Compound & Space group & System & observed & Functional & Remark & Result \\
\hline
LaCr2P2 & I4/mmm & - & - & HSE & - & DOS within ~0.4 eV of E$_{F}$ 0.438 states/eV per atom; spin polarization ratio near the Fermi energy -30.17 %; largest on-site spin moment 2.796 Bohr magnetons \\
Fe$_{4}$Rh$_{5}$Cu & No. 123 & - & - & HISS & - & total magnetic moment per atom 1.9 μB/atom \\
ErAgTe2 & P-421m & - & - & GGA-PBEsol & - & mean atomic volume 28 Å^3/atom \\
terbium orthotantalate(010) surface & C2/c & 5.5 Å film & - & GGA-PBEsol & - & largest on-site spin moment 5.782 Bohr magnetons \\
Rh2Pt & I4/mmm & (100) surface, 8.1 Å film & - & mBEEF & - & work function Φ 4.9 eV \\
Sn$_{2}$GeN$_{4}$ & No. 74 & - & - & HSE & doubtful: it includes the strain energy of another functional's geometry & mixing energy relative to Ge$_{3}$N$_{4}$ and Sn$_{3}$N$_{4}$ in the Fd-3m structure 58.15 meV per atom \\
ordered In$_{0.2}$Al$_{0.8}$As$_{0.6}$Sb$_{0.4}$ & No. 5 & (100)-oriented surface, 14.1 Å film & - & HSE & - & mean nearest-neighbour distance 2.536 Å; z$_{max}$ − z$_{min}$ of the slab's atomic positions 13.17 Å; shortest interatomic contact 2.456 Å \\
rock-salt PbSe & No. 225 & - & band gap = 0.27 eV (approximate) & TASK & - & theoretical largest gap near E$_{F}$ 1.363 eV; theoretical E$_{LUMO}$ − E$_{HOMO}$ 1.363 eV \\
CsIBr$_{2}$ & No. 166 & (10-10)-oriented surface, 14.8 Å film & - & GGA-PBEsol & - & ionization potential 5.8 eV \\
Pu2Ni2Sn & P4/mbm & (100) surface, 7.0 Å film & - & GGA-PBEsol & not the ground state & surface energy σ 1.5 J/m² \\
V2SiO5 & I41/amd & - & - & HSE & - & theoretical largest gap near E$_{F}$ 2.312 eV; theoretical E$_{LUMO}$ − E$_{HOMO}$ 2.312 eV; largest on-site spin moment 1.679 Bohr magnetons \\
ordered Zr$_{0.5}$Ti$_{0.5}$I$_{2}$ & No. 8 & - & - & rVV10 & - & E$_{form}$ -1.1 eV per atom \\